orthorhombic ZnMgO2 [Pmc21], point defect Pd_{Mg}, an ordered alloy; DD-RSH-CAM; maximum stable charge state 3 e; lowest thermodynamically stable charge state -1 e
cadmoselite (cadmium selenide), point defect K_{i}; hybrid DFT (HSE06) (remark: a lower state may be missing; this method missed its lab check); maximum stable charge state 1 e; lowest thermodynamically stable charge state 0.00 e
cubic Al3InP4 [P-43m], point defect Sr_{In}, an ordered alloy; hybrid DFT (HSE06) (remark: a charge may not be stable; a further charge may be stable; not checked against measurements); maximum stable charge state 3 e
wurtzite InN [P63mc], Mn on In's site; DD-RSH-CAM (remark: a further charge may be stable; a charge may not be stable; this method missed its lab check); maximum stable charge state 2 e
cubic lanthanum oxide, point defect Hf_{La}, on the 8a site with 6 O neighbours at a mean 2.45 Å; hybrid DFT (HSE06) (remark: a lower state may be missing; this method missed its lab check); maximum stable charge state 1 e
alpha-quartz germanium dioxide [P3121], point defect Au_{i}; DD-RSH-CAM (remark: a lower state may be missing; the carriers may be the host's own; a charge may not be stable; this method missed its lab check); maximum stable charge state 4 e
alpha-alumina, point defect Co_{Al}; DD-RSH-CAM (remark: a further charge may be stable; this method missed its lab check); maximum stable charge state 2 e
3R-molybdenum disulfide [R3m], point defect Bi_{Mo}; hybrid DFT (HSE06) (remark: this method missed its lab check); maximum stable charge state 0.00 e